Computed values

| formula | case | method | remark | result |
|---|---|---|---|---|
| gas-phase reaction Fe(CO)4(PF3) → Fe(CO)3(PF3) + CO | - | a collision-limit estimate on PBE0-D3(BJ) | not checked against measurements | log10(k∞,max/s⁻¹) at 200 °C 1.7 |
| the gas-phase reaction CoCp(cod) → CoCp + cod | cod: 1,5-cyclooctadiene | a collision-limit estimate on CCSD(T)//PBE0-D3(BJ) | not checked against measurements; the program warned about an electronic state | log10(k∞,max/s⁻¹) at 200 °C -15.4; log10(k∞,max/s⁻¹) at 300 °C -9.2; log10(k∞,max/s⁻¹) at 400 °C -4.8 |
| the gas-phase reaction [AlMe2Et]2 → 2 AlMe2Et | - | a collision-limit estimate on r2SCAN-D4//PBE0-D3(BJ) | not checked against measurements | log10(k∞,max/s⁻¹) at 200 °C 10.8; log10(k∞,max/s⁻¹) at 300 °C 12.6 |
| the gas-phase reaction AlMeCl2(OH2) → AlMeCl2 + H2O | - | a collision-limit estimate on ωB97M-V//PBE0-D3(BJ) | not checked against measurements | log10(k∞,max/s⁻¹) at 200 °C 6.8; log10(k∞,max/s⁻¹) at 300 °C 8.6; log10(k∞,max/s⁻¹) at 400 °C 9.9 |